## iridium incorporated at one Al lattice site 2.9 Å beneath the NiAl(100) surface (Al-terminated)
BEEF-vdW on rescaled rev-vdW-DF2 geometries results
remark: the same calculation in rev-vdW-DF2 missed its lab check on pure metals
segregation energy (from the like site 5.7 Å deep, negative if this site is favored): -0.68 eV

## V_O with added S near the a-SiO2/a-InGaZnO4 interface, 5.6 Å from interface 1 on the amorphous SiO2 side
hybrid DFT (HSE06) results
remark: one site in one model
net spin moment (charge state +1): 1 μB
length of the S atom's shortest bond, to Si (charge state +1): 2.084 Å
intrinsic atomic orbital (IAO) charge of the S atom (charge state +1): -0.17 e
largest Hirshfeld spin of one atom, on S (charge state +1): 0.83 μB

## 3C-SiC, P_Si–V_C complex, 3C polytype, charge 0, spin 1/2, about Cs symmetry, nucleus: Si with 3 C at 1.88 to 1.98 Å, 3.03 Å from the atom with the most spin, mean of 2 alike
PBEsol on HSE06 geometries results
remark: another electronic state than HSE06's; the isotropic part lacks core polarization
isotropic ²⁹Si hyperfine coupling a: -1.04 MHz
axial ²⁹Si hyperfine coupling b (A∥ = a + 2b): -2.03 MHz

## beta-Ga2O3 [C2/m], Rh_Ga, charge +2, spin 1, on the Ga site with 6 O at a mean 2.00 Å, about Cs symmetry, nucleus: O with 1 Rh at 1.91 Å and 2 Ga at 1.91 to 2.05 Å, 1.91 Å from the atom with the most spin, mean of 2 alike
r2SCAN on HSE06 geometries results
quadrupole coupling eQVzz/h of ¹⁷O: -4.28 MHz
net spin on the atom (in its Voronoi cell): 0.219 electrons

## aluminum (100) surface, bare before adsorption, with 3.1 × 10¹⁴ Br atoms/cm² adsorbed, reaction HBr(g) → Br(surface) + 1/2 H2(g), A = 1.27 nm² per surface cell
RPBE//r2SCAN+rVV10 results
remark: r2SCAN+rVV10 missed its lab check; a rebuilt layer, which a real surface needn't reach
mean reaction energy (from zero up to this coverage): -1.13 eV

## a-HfO2 on a-InGa3Zn2O8, O atom (bonded to 3 Hf at 2.05 to 2.21 Å; 3.1 Å from the defect's centre; 3.4 Å into the amorphous HfO2 from the interface) at an O vacancy with added 2 F (charge 0; 1.4 Å into the amorphous HfO2 from the interface) in a stack
PBEsol ΔSCF on HSE06 geometries results
remark: atoms' shifts narrowly missed their lab check; one small model of the interface; includes a wider rearrangement of the stack
core-level O 1s binding-energy shift (relative to the same atom without the defect): -0.55 eV
initial-state part of the O 1s shift (relative to the same atom without the defect): -0.49 eV
final-state (screening) part of the O 1s shift (relative to the same atom without the defect): -0.06 eV

## bixbyite Y2O3, Zn_Y, charge 0, spin 1/2, on the Y site with 6 O at a mean 2.28 Å, about C1 symmetry, nucleus: O with 4 Y at 2.26 to 2.37 Å, 2.79 Å from the atom with the most spin
PBEsol on HSE06 geometries results
remark: a lower, rearranged state exists; the sign means little, as η is near 1
quadrupole coupling eQVzz/h of ¹⁷O: 1.47 MHz

## amorphous In-Ga oxide (In:Ga = 1:1), O atom (bonded to 3 In; 3.12 Å from the defect) at an O vacancy holding one H (charge +1; as H on metal; the missing O was bonded to 2 In and 1 Ga; nearest metals Ga at 1.7 Å, In at 2.2 Å, In at 2.3 Å, In at 3.6 Å and In at 3.7 Å)
HSE06 on r2SCAN geometries results
remark: such values missed their lab check; a learned potential made the glass
quadrupole coupling C_Q of ¹⁷O: 6.09 MHz

## MoO2Cl2 on F/H-terminated GaN(10-10) (one F atop every surface Ga, one H atop every surface N), coverage 1.01 per nm², reacted: MoO2FCl2 (with F from the surface, on F and Ga)
ωB97M-V//r2SCAN+rVV10 results
remark: not checked against measurements; other products may be lower
reactive adsorption energy from the gas (negative if exothermic): -1.19 eV

## Ge (Fd-3m) with Zn on 3.12% of the Ge sites (1.4×10²¹ cm⁻³), periodic array of neutral dopants, at the undoped r2SCAN lattice, no spin-orbit coupling, conduction band edge taken at L
HSE06 on r2SCAN geometries results
remark: not checked against measurements
number of free holes per dopant: 2

## cleavage of the Si–O bond by H3PO4 in water for the Si(OSiH3)(OH)2-OSiH3 cluster model of SiO2, 2 added explicit waters, c(etchant) = 1 mol/L, along the associative path
r2SCAN-D4/SMD//B3LYP-D4 results
remark: this method missed its lab check; the change with temperature is unreliable
log10 of the Eyring rate per bond in s⁻¹ (80 °C, 1 mol/L of etchant): 2.2
log10 of the Eyring rate per bond in s⁻¹ (160 °C, 1 mol/L of etchant): 2.2

## SiGe:Mg (F-43m, N_Mg = 7.3×10²⁰ cm⁻³, 3.12% of Si sites), ordered alloy, periodically repeated neutral dopants, lattice constants fixed at the undoped r2SCAN values, no SOC
HSE06 on r2SCAN geometries results
remark: not checked against measurements; its carriers are neither clearly free nor bound
shift of the conduction band edge on doping (aligned at the host's cores): 0.060 eV
spectral weight kept by the conduction band edge: 97 %
share of the conduction band edge on Mg: 0.3 %

## α-cristobalite SiO2(101) with 4.9 OCH3 per nm², surface C atom (bonded to 3 H, and to C of the adsorbate; 0.4 Å above the adsorbate-free surface's top heavy atom) beside reacted AlMe2Cl (split into CH3AlCl (on O) and C2H6 (with CH3 from the slab, with no bond to the surface)), coverage 0.61 per nm²
HSE06 ΔSCF on r2SCAN+rVV10 geometries results
remark: its lab check passed, but had no case like this; other products may be lower
core-level C 1s binding energy (from the vacuum level of the adsorbate-free surface, calibrated to one measured line): 288.71 eV

## clean m-HfO2(-111), etch step Cl2(g) → Cl (on 1 Hf and 1 O) + Cl (on 1 Hf), with the surface's Hf-O parted (Cl2 breaking its Cl-Cl bond), A = 1.31 nm² per surface cell
rev-vdW-DF2//r2SCAN+rVV10 results
remark: not checked against measurements; a higher saddle may lie on the way; the saddle covers only a later part of the step; the saddle covers only part of the step
reverse barrier: 0.34 eV

## c-In2O3, N_O, defects of charge -1, ignoring scattering from mobile carriers
r2SCAN + T-matrix and Boltzmann transport results
remark: this method missed its lab check on dopants that give free carriers; the defect's scattering is probably a little low
lattice thermal conductivity at 300 K (1e17 defects/cm³): 13.4 W/(m K)
lattice thermal conductivity at 300 K (1e18 defects/cm³): 13.4 W/(m K)
lattice thermal conductivity at 300 K (1e19 defects/cm³): 13.4 W/(m K)
lattice thermal conductivity at 300 K (1e20 defects/cm³): 13.2 W/(m K)
lattice thermal conductivity at 300 K (1e21 defects/cm³): 11.8 W/(m K)

## amorphous HfAl2O5, reaction Hf-O + H2 → Hf-H + H-O of one molecule with one Hf-O bond, at one 2.11 Å bond picked as typical, with the attacked Hf bonded to 8 O, and the leaving O to 2 Al and 1 Hf at angles of 106° and 113° to the bond
transition-state theory on r2SCAN+rVV10 results
remark: not checked against measurements; a learned potential made the glass; other bonds change too; may be several orders of magnitude too high; the search is unsure in glasses with a metal; the attacked bond doesn't fully break; no tunnelling or back reaction
log10 of the rate constant in s⁻¹ (once the molecule is beside the bond, 25 °C): -2.9
log10 of the rate per bond in s⁻¹ (in equilibrium with the gas at 1 bar, 25 °C): -36.4

## amorphous indium gallium zinc oxide with an atomic ratio of In:Ga:Zn = 4:1:1, In atom (bonded to 6 O; 2.80 Å from the defect) at interstitial H (charge +1; as a hydroxyl; nearest metals In at 2.7 Å, Zn at 2.7 Å, Zn at 2.8 Å, In at 2.8 Å and In at 2.9 Å)
DFT (r2SCAN) results
remark: such values missed their lab check, which had only other elements; a learned potential made the glass
quadrupole coupling C_Q of ¹¹⁵In: 170 MHz
field-gradient asymmetry η: 0.60

## zinc-blende ZnTe, P_Te–H_i complex, defect charge 0, point group C3v
RPBE at r2SCAN's lattice results
remark: the defect has a further local mode, which wasn't calculated
bond length P-H (at the defect, 64-site cell, one k-point): 1.438 Å

## the aqueous equilibrium [Pb(H2PO4)(H2O)4]⁺ + H2O ⇌ [Pb(HPO4)(H2O)5] + H⁺, ligand, in any protonation state: phosphate
ωB97M-V/SMD//B3LYP-D4 with 12 explicit outer waters results
remark: this method missed its lab check; the method's mean absolute error on like measurements is 1.6 log units
pKa at 25 °C: 1.8
standard Gibbs energy of reaction at 25 °C: 10.0 kJ/mol

## the aqueous cleavage of the Si-O bond of Si(OSiH3)F2-OSiH3 (a cluster model of SiO2) by OH⁻, 2 further explicit waters, etchant at 1 mol/L, associative path
DLPNO-CCSD(T)/CBS//B3LYP-D4 plus ωB97M-V/SMD solvation results
remark: this method missed its lab check; the change with temperature is unreliable
log10 of the Eyring rate per bond in s⁻¹ (80 °C, 1 mol/L of etchant): 3.7

## amorphous indium gallium zinc oxide with an atomic ratio of In:Ga:Zn = 1:3:6, Zn atom (neighbours O at 1.88, 1.90, 1.92 and 2.21 Å; nearest metal Zn at 2.94 Å; 2.33 Å from the defect) at interstitial H (charge +1; as a hydroxyl; nearest metals Zn at 2.3 Å, Ga at 2.5 Å, Ga at 2.6 Å, Zn at 2.7 Å and Ga at 3.1 Å)
LAK ΔSCF on r2SCAN geometries results
remark: not checked against measurements; a learned potential made the glass; without the cell's charged background, about 0.2 eV higher per unit of positive charge
core-level Zn 2p binding-energy shift (relative to its element's mean in the defect-free film): 0.19 eV

## ordered Hf0.5Zr0.5O2 [Pc], Y_Zr–V_O complex, polar orthorhombic phase, Hf and Zr in alternate (001) planes, charge 0, spin 1/2, on the O site with 1 Hf and 2 Zr at a mean 2.11 Å, about C1 symmetry, nucleus: Hf with 7 O at 2.04 to 2.27 Å, 3.52 Å from the atom with the most spin
r2SCAN on HSE06 geometries results
remark: the isotropic part lacks core polarization
isotropic ¹⁷⁷Hf hyperfine coupling a: 18.8 MHz
axial ¹⁷⁷Hf hyperfine coupling b (A∥ = a + 2b): 0.61 MHz

## β-Si3N4 [P63/m], C_N–C_Si complex, ground-state configuration in each charge state
DD-r2SCAN results
remark: the supercell may bias an open shell's anisotropy; not checked against measurements
lowest principal value of the elastic dipole (positive if it expands the crystal) (charge 0): -18.1 eV
middle principal value of the elastic dipole (positive if it expands the crystal) (charge 0): -11.1 eV
highest principal value of the elastic dipole (positive if it expands the crystal) (charge 0): -7.7 eV

## amorphous indium gallium zinc oxide with an atomic ratio of In:Ga:Zn = 1:4:1, In atom (bonded to 5 O; to 6 O without the defect; 2.54 Å from the defect) at an O vacancy holding one H (charge +1; as H on metal; the missing O was bonded to 1 In and 3 Ga; nearest metals Ga at 1.9 Å, Ga at 2.1 Å, Ga at 2.5 Å, In at 2.5 Å and Ga at 3.2 Å)
HSE06 on r2SCAN geometries results
remark: such values missed their lab check, which had only other elements; a learned potential made the glass
quadrupole coupling C_Q of ¹¹⁵In: 227 MHz